{"compound": "intermetallic YMg9Zn3", "space_group": "C2/m, No. 12", "method": "DFT (r2SCAN)", "average Bader volume per Y atom [Å³]": 21.7, "average Bader volume per Mg atom [Å³]": 11.1, "average Bader volume per Zn atom [Å³]": 47.0}
{"compound": "CuC4NH3I", "space_group": "P-1, No. 2", "method": "r2SCAN+rVV10", "average Bader volume per Cu atom [Å³]": 14.3, "average Bader volume per C atom [Å³]": 9.9, "average Bader volume per N atom [Å³]": 13.0, "average Bader volume per H atom [Å³]": 6.0, "average Bader volume per I atom [Å³]": 41.6}
{"compound": "manganese chromium tantalum oxide MnCr2TaO8", "space_group": "Cmmm, No. 65", "method": "hybrid DFT (HSE06)", "calculated Eg (direct) [eV]": 1.02, "calculated band gap with SOC [eV]": 1.02}
{"compound": "chromium vanadium oxide CrVO3", "space_group": "P1, No. 1", "method": "r2SCAN+U shifted to the HSE06 gap", "long-wavelength limit of the optical refractive index n∞": 2.32, "electronic dielectric constant": 5.39, "real refractive index (589 nm)": 2.44, "long-wavelength refractive-index anisotropy": 0.060, "birefringence at a wavelength of 589 nm": 0.085, "photon energy at which the direct absorption coefficient reaches 1 μm⁻¹ [eV]": 2.77}